Formula	Case	Method	Remark	Result
bare 4H-SiC(112̄0)	C atom (bonded to 2 H, C and S) of intact adsorbed EtSH, surface coverage 0.93 nm⁻²	HSE06 ΔSCF on r2SCAN+rVV10 geometries	its lab check passed, but had no case like this; at best metastable, as a reacted form is lower; less sure, as electrons probably drifted into a level that the hole pulls down	binding energy E_b of the carbon 1s level with respect to the vacuum level of the surface without adsorbates (calibrated to one measured line) 291.30 eV; C 1s CLS relative to the substrate component 3.41 eV
(0001)-oriented β-Si₃N₄ with surface concentrations of 6.0 × 10¹⁴ NH₂/cm² and 6.0 × 10¹⁴ NH/cm²	C atom (in a molecule with no bond to the surface; bonded to H and 2 C) of intact adsorbed 2,2,6,6-tetramethyl-3,5-heptanedione (enol), surface coverage 0.67 nm⁻²	PBEsol ΔSCF on r2SCAN+rVV10 geometries	its lab check passed, but had no case like this	binding energy E_b of the carbon 1s level with respect to the vacuum level of the surface without adsorbates (calibrated to one measured line) 289.15 eV
amorphous Al2O3 with 7.2 OH per nm²	C atom (bonded to 2 H, N and C; one of 8 alike) of intact adsorbed Hf(NEt2)4, coverage 0.45 per nm²	r2SCAN ΔSCF on r2SCAN+rVV10 geometries	its lab check passed, but had no case like this; one small patch, and a learned potential made the glass; the surface is metastable, as it has a lower form; at best metastable, as a reacted form is lower	binding energy E_b of the carbon 1s level with respect to the vacuum level of the surface without adsorbates (calibrated to one measured line) 289.82 eV
Si(100)-(2×1) with two F atoms per dimer, one at each end	C atom (in C6H16NSi; bonded to H, N and 2 C; one of 2 alike) of reacted SiH3(NiPr2) (split into C6H16FNSi (with F from the slab, with no bond to the surface) and H (on Si)), surface coverage 0.85 nm⁻²	r2SCAN ΔSCF on r2SCAN+rVV10 geometries	its lab check passed, but had no case like this; other products may be lower	binding energy E_b of the carbon 1s level with respect to the vacuum level of the surface without adsorbates (calibrated to one measured line) 291.31 eV
hydroxylated wurtzite ZnO(0001), with 5.6 bridging OH per nm²	C atom (bonded to 3 H and N; C-N 1.45 Å; one of 4 alike) of intact adsorbed HfCp(NMe2)3, coverage 0.92 per nm²	r2SCAN ΔSCF on r2SCAN+rVV10 geometries	its lab check passed, but had no case like this; the slab has an unscreened polarization field; partly dissociated, with a bond stretched by over 18%; the slab's own field lowers the top's lines by roughly 0.2 eV against the substrate's; a bond of the surface opens	binding energy E_b of the carbon 1s level with respect to the vacuum level of the surface without adsorbates (calibrated to one measured line) 287.86 eV
pristine (001) facet of m-HfO₂	C atom (in C6H15O3Si; bonded to 2 H, O and C; C-O 1.45 Å, C-C 1.51 Å; one of 2 alike) of reacted Si(OEt)4 (split into C6H15O3Si (on Hf and O) and C2H5O (on Hf)), surface coverage 0.95 nm⁻²	r2SCAN ΔSCF on r2SCAN+rVV10 geometries	its lab check passed, but had no case like this; the surface is metastable, as it has a lower form; other products may be lower	binding energy E_b of the carbon 1s level with respect to the vacuum level of the surface without adsorbates (calibrated to one measured line) 292.68 eV
bare Co(0001)	C atom (bonded to H and 2 C, and to 2 Co of the surface; one of 2 alike) of intact adsorbed RuCp2, coverage 1.19 per nm²	r2SCAN ΔSCF on r2SCAN+rVV10 geometries	its lab check passed, but had no case like this; partly dissociated, with a bond stretched by over 18%; at best metastable, as a reacted form is lower	binding energy of the C 1s photoemission line (zero at the Fermi level, calibrated using one measured line) 284.26 eV
(101)-oriented α-cristobalite SiO₂ with a single-silanol surface concentration of 4.9 × 10¹⁴ cm⁻²	C atom (in C2H6GaO3; bonded to 3 H and O) of the adsorbed product of the step O-GaMe2* + O3 → O-GaMe(OOOMe)* (earlier: GaMe3 binds at O-H and loses Me as CH4), surface coverage 0.61 nm⁻²	PBEsol ΔSCF on r2SCAN+rVV10 geometries	its lab check passed, but had no case like this; the product may have lower forms	binding energy E_b of the carbon 1s level with respect to the vacuum level of the surface without adsorbates (calibrated to one measured line) 291.44 eV
bare monoclinic ZrO2(-111)	C atom (bonded to 3 H and Si; one of 3 alike) of intact adsorbed SiHMe3, coverage 0.75 per nm²	HSE06 ΔSCF on r2SCAN+rVV10 geometries	its lab check passed, but had no case like this; at best metastable, as a reacted form is lower	binding energy E_b of the carbon 1s level with respect to the vacuum level of the surface without adsorbates (calibrated to one measured line) 289.73 eV
pristine anatase TiO₂(101)	C atom (bonded to 3 H and N; one of 2 alike) of intact adsorbed SiMe3(NMe2), surface coverage 0.86 nm⁻²	r2SCAN ΔSCF on r2SCAN+rVV10 geometries	its lab check passed, but had no case like this	binding energy E_b of the carbon 1s level with respect to the vacuum level of the surface without adsorbates (calibrated to one measured line) 290.57 eV
hydroxylated rutile-phase SnO₂(110) with 4.7 on-top OH and 4.7 bridging OH per square nanometre	C atom (in C2H3O2; bonded to 2 O and C) of the adsorbed product of the step OH* + AcOH → OAc* + H2O, surface coverage 0.78 nm⁻²	PBEsol ΔSCF on r2SCAN+rVV10 geometries	its lab check passed, but had no case like this; the product may have lower forms	binding energy E_b of the carbon 1s level with respect to the vacuum level of the surface without adsorbates (calibrated to one measured line) 293.72 eV
clean Cu₂O(111)	C atom (in C2H5; bonded to 3 H and C) of reacted AlEt3 (split into C4H10Al (on Cu and O) and C2H5O (with O from the slab, with no bond to the surface)), surface coverage 0.81 nm⁻²	HSE06 ΔSCF on r2SCAN+rVV10 geometries	its lab check passed, but had no case like this; another termination may be more stable; the surface is metastable, as it has a lower form; other products may be lower	binding energy E_b of the carbon 1s level with respect to the vacuum level of the surface without adsorbates (calibrated to one measured line) 290.03 eV
hydroxyl-covered hexagonal La₂O₃(0001) bearing 10.0 OH groups per square nanometer	C atom (in C2H5Al; bonded to 3 H and C) of the adsorbed product of the step O-H* + O-AlEt2* → (O)2AlEt* + C2H6 (earlier: AlEt3 monomer binds at O-H and loses Et as C2H6), surface coverage 0.83 nm⁻²	HSE06 ΔSCF on r2SCAN+rVV10 geometries	its lab check passed, but had no case like this; one of several forms of this termination; the surface is metastable, as it has a lower form; the product may have lower forms; a little less sure, as it converged slowly	binding energy E_b of the carbon 1s level with respect to the vacuum level of the surface without adsorbates (calibrated to one measured line) 288.65 eV
pristine molybdenum (110) substrate	C atom (in C10H9Ni; bonded to H and 2 C, and to 3 Mo of the surface) of reacted NiCp2 (split into C10H9Ni (on Mo) and H (on Mo)), surface coverage 0.89 nm⁻²	PBEsol ΔSCF on r2SCAN+rVV10 geometries	its lab check passed, but had no case like this; other products may be lower	binding energy of the C 1s photoemission line (zero at the Fermi level, calibrated using one measured line) 284.64 eV
clean TiN(100)	C atom (in C5H5; bonded to H and 2 C; C-C 1.41 Å) of reacted NiCp2 (split into C5H5Ni (on N) and C5H5 (on Ti)), surface coverage 0.86 nm⁻²	PBEsol ΔSCF on r2SCAN+rVV10 geometries	its lab check passed, but had no case like this; other products may be lower	binding energy of the C 1s photoemission line (zero at the Fermi level, calibrated using one measured line) 284.22 eV
pristine platinum (111) substrate	C atom (in C2H4; bonded to 2 H and C, and to Pt of the surface; one of 2 alike) of the adsorbed product of the step Et* → CH2=CH2* + H* (earlier: Et is adsorbed alone), surface coverage 0.94 nm⁻²	RPBE ΔSCF on r2SCAN+rVV10 geometries	the program warned about the relaxation's electronic state; the product may have lower forms	binding energy of the C 1s photoemission line (zero at the Fermi level, calibrated using one measured line) 283.37 eV